Calculations on the (100) surface of TlAgTe2 (space group I-42d) with r2SCAN+rVV10 yield an ionization energy of 4.9 eV.
With DFT (r2SCAN), we obtain for the (001) surface of Be3Ge2O7 (space group P21) an ionization energy of 8.8 eV.